Computed values

Ti2Pd3In2 (R-3m) by r2SCAN -> volume-normalised absorption cross-section of a small spherical particle in water over 400–700 nm 13 μm²/μm³, volume-normalised absorption cross-section of a small spherical particle in water over 700–1350 nm 4.8 μm²/μm³
Y3Ru3Zn (Cmcm) by r2SCAN -> volume-normalised absorption cross-section of a small spherical particle in water over 400–700 nm 14 μm²/μm³, volume-normalised absorption cross-section of a small spherical particle in water over 700–1350 nm 4.4 μm²/μm³